Computed values

Crystal & Symmetry & Case & Functional & Remark & Surface energy [J m-2] \\
\hline
ordered Mg$_{0.5}$Hg$_{0.5}$Se & Cm & (010)-oriented surface, 6.4 Å film & HSE06 & - & 0.34 \\
C1 Ge4 Sn1 & Cm & (010)-oriented surface, 7.6 Å film & LDA & doubtful: it includes the strain energy of another functional's geometry & 0.95 \\
hafnium nickel telluride HfNi$_2$Te$_3$ & C2/m & (001)-oriented surface, 14.2 Å film & r2SCAN+rVV10 & - & 0.60 \\
Al1 C1 O1 Y1 & R$\bar{3}$m & (11$\bar{2}$0)-oriented surface, 3.4 Å film & r2SCAN+D3(BJ)-ATM & - & 1.68 \\
Ni3Sn-type La$_3$Al & - & (0001)-oriented surface, 5.4 Å film & LDA & doubtful: it includes the strain energy of another functional's geometry & 0.93 \\
intermetallic La$_3$ScZn$_4$ & P4/mmm & (110)-oriented surface, 9.8 Å film & PBEsol & - & 0.94 \\
Bi2 O2 Se3 Sr2 & C2/m & (010)-oriented surface, 6.1 Å film & PBEsol & - & 0.85 \\
FeCo2Pt & I-4m2 & (100) surface, 3.6 Å film & HSE06 & doubtful: it includes the strain energy of another functional's geometry & 1.80 \\
intermetallic MnPt$_2$Zn$_8$ & Immm & (010)-oriented surface, 10.5 Å film & r2SCAN+rVV10 & not the ground state & 1.19 \\
magnesium ruthenium hydride Mg$_2$RuH$_6$ & Fm$\bar{3}$m & (111)-oriented surface, 11.4 Å film & PBEsol & - & 0.56 \\
magnesium manganese fluoride MgMnF$_4$ & C2/c & (001)-oriented surface, 5.5 Å film & HSE06 & - & 0.62 \\
Ru4Ir4Ni & I4/mmm & (001) surface, 3.8 Å film & PBEsol & - & 3.27 \\
Sc2InN3 & P4/nmm & (100) surface, 6.4 Å film & SevenNet-0 (machine-learned potential) & - & 1.81 \\
Cu4As & I4/m & (101) surface, 9.3 Å film & PBEsol+D3(BJ) & doubtful: it includes the strain energy of another functional's geometry & 2.42 \\
ordered Mg$_{0.25}$Zn$_{0.75}$O & I4/mmm & (100)-oriented surface, 8.5 Å film & HISS & doubtful: it includes the strain energy of another functional's geometry & 0.86 \\
gold copper silicide Au$_2$Cu$_8$Si & C2/m & (100)-oriented surface, 19.0 Å film & SevenNet-l3i5 (machine-learned potential) & - & 1.29 \\